Formula & Symmetry & System & Method & Mean atomic volume [A^3/atom] \\
\hline
MgCd4S5 & R3m & -2.4% biaxial strain in the (11-20) plane & r2SCAN & 24 \\
orthorhombic B$_{3}$NP$_{2}$ & Imm2 & - & PET-OMAD-S (machine-learned potential) & 10 \\